formula  case  theory  remark  result
HF adsorbate on the clean (100) surface of nickel  non-dissociative adsorption, θ = 1.04 nm⁻²  r2SCAN+rVV10  -  closest bonding distance of adsorbate F to surface Ni 2.19 Å; largest-magnitude change in F-H bond length on adsorption (signed) 0.032 Å
atomic F adsorbed on bare NiO(100)  coverage 0.73 per nm²  r2SCAN+rVV10  the gap nearly closes, so it's sensitive to the cell and method; no Hubbard U  closest bonding distance of adsorbate F to surface Ni 1.81 Å